Simulation summary

* Hf0.5Zr0.5O2, polar orthorhombic phase (Pca21), Hf16Zr16O64 SQS supercell, one configuration, matched to the polar phase's (101) plane at +2% biaxial strain, own lowest-energy orientation: r²SCAN (remark: not checked against measurements) smallest of the three pseudocubic lattice parameters 5.084 angstrom, intermediate pseudocubic lattice parameter 5.152 angstrom, maximum pseudocubic lattice parameter 5.278 angstrom